First-principles data

At the derived from HSE06, and from the study of a defect (r2SCAN, against HSE06's band edges) level, Cr_{Ge} in SrGe4O9 (P321) shows a distance of the Cr acceptor transition level from the nearest band edge of 1.35 eV.